Tl displaced from its lattice site in GaAs was studied in PBEsol Born-Oppenheimer dynamics with relativistic knock-on kinematics, where its threshold electron beam energy for displacement damage equals 514 keV.